Simulation summary

Compound; Symmetry; Case; Theory; Surface energy [J/m2]
magnesium zinc oxide (Mg3Zn2O5); C2/m; (100) surface, 4.4 Å thick layer; PBE; 2.3
InAlPAs; Pm; (010) surface, 14.3 Å thick layer; PET-OMat-S+D3(BJ) (machine-learned potential); 0.8